| formula | space group | functional | remark | formation energy [eV/atom] |
|---|---|---|---|---|
| AuPd | Imma | PBE | doubtful: it includes the strain energy of another functional's geometry | -0.1 |
| ordered ZnS0.5Se0.5 | F-43m | PBE+D3 | doubtful: it includes the strain energy of another functional's geometry | -0.8 |
| Zr2HfSr3O9 | P4/mmm | r²SCAN | - | -3.6 |
| SnGeO4 | Cmmm | WC | - | -1.5 |
| ordered Hg0.25Zn0.75S0.875Se0.125 | P3m1 | PBE | - | -0.6 |
| Re2Se4Cl5 | P1 | LDA | doubtful: it includes the strain energy of another functional's geometry | -0.4 |
| CdPbTe2 | P3m1 | PET-OMat-S (machine-learned potential) | - | -0.3 |
| ordered Hf0.5Zr0.5O2 | P-421m | PBEsol | - | -3.6 |